formula  system  theory  remark  result
hydrogenated amorphous silicon nitride (SiN:H) with 20% H (modelled as Si44N62H26)  reaction Si-H + H2S → Si-SH + H2 of one molecule with one Si-H bond, mean over 3 typical bonds  r²SCAN on r²SCAN+rVV10 geometries  barely checked against measurements; the glass is a bond-switching model; probably about 0.2 eV too low, to judge by coupled cluster on molecules  transition-state energy (relative to the free gas and the empty glass) 2.40 eV
amorphous InGaZnO4 with a low mass density of 5.24 g cm⁻³  Zn atom (bonded to 4 O; 3.40 Å from the defect) (the higher in coupling of 2 such) at interstitial H (charge -1; as a hydroxyl; nearest metals Zn at 2.4 Å, Zn at 2.4 Å, Ga at 2.7 Å, In at 3.0 Å and Zn at 3.4 Å)  r2SCAN  such values missed their lab check; a learned potential made the glass; metals trap two of the electrons, and in HSE06 such forms are almost never as stable as charge +1; includes a lasting rearrangement of the glass  quadrupole coupling C_Q of ⁶⁷Zn 22.1 MHz; field-gradient asymmetry η 0.09
reaction AlCpI* → Al(Cp)* + I* on Al/Ni-terminated NiAl(110)  -  rev-vdW-DF2  this method puts whole depositions too far uphill  reaction energy (each species adsorbed separately) -0.51 eV
gaseous NiOBr  name: bromooxonickel  ωB97M-V//ωB97X-D3(BJ)  -  Ni 3d share of the extra electron's orbital in the relaxed anion 69 %; Ni 4s share of the extra electron's orbital in the relaxed anion 21 %; O 2p share of the extra electron's orbital in the relaxed anion 10 %; root-mean-square radius of the extra electron's orbital in the relaxed anion 1.1 Å
Ru_6 supported on β-Si3N4 (10-10) with 4.5 NH2 per nm² and 4.5 NH per nm²  lowest form found, unreacted with the surface  rev-vdW-DF2  the same calculation in r2SCAN+rVV10 missed its lab check; may include a change of the surface itself; rests on an intact structure that is metastable against reacting with the surface  binding energy per atom against isolated adatoms (positive if bound) 2.43 eV
SbCl2⁻ + F dissociation channel of electron attachment to an isolated SbFCl2 molecule  -  r²SCAN-D4//ωB97X-D3(BJ)  not checked against measurements; a ground state's spin is unsure  thermochemical threshold energy at 0 K 2.90 eV
amorphous Al2O3 on amorphous InGaZn4O7  Zn atom (bonded to 3 O at 1.86 to 1.92 Å; 1.8 Å from the defect's centre; at the interface) at an O vacancy with added 2 H (charge +4; 0.3 Å into the amorphous InGaZn4O7 from the interface) in a stack  r²SCAN ΔSCF on HSE06 geometries  atoms' shifts narrowly missed their lab check; one small model of the interface; includes a wider rearrangement of the stack; atoms move off their sites; the passivant doesn't stay bonded at the defect  core-level Zn 2p binding-energy shift (relative to the same atom without the defect) 1.48 eV
aqueous [La(OH)4(H2O)]⁻  distorted trigonal bipyramidal, singlet  ωB97M-V/SMD//B3LYP-D4 with no outer waters  -  HOMO energy -9.672 eV; LUMO energy (may be a diffuse state) 0.587 eV; continuum solvation energy -398.2 kJ/mol; dipole moment (about the center of mass) 6.91 D